Calculated properties

crystal	space group	case	functional	largest lasting moment of a d shell in the paramagnet [μB]	largest instantaneous moment of a d shell [μB]
LaScFe₂O₆	R3, #146	neutral lanthanum vacancy, 40-atom host supercell	PBEsol+DMFT	4.638	4.674